Computed values

Within one-shot HSE06 on r²SCAN+rVV10 orbitals and geometries, a free-standing ZrO<sub>2</sub> slab (parent phase: polar orthorhombic Pca21, orientation: (100), cation layers: 6) (polar axis c, 1×2 cell, bare, doped with 1 Be for Zr and 1 O vacancy per 51 Å² cell, dopants in the second cation layer) (remark: the same calculation in r2SCAN+rVV10 missed its lab check; the doped film is only metastable with the dopants in the middle; includes a rearrangement of a face with the dopants in the middle) is found to have a Be segregation energy from the middle of the slab, negative values favourable of -0.778 eV per Be.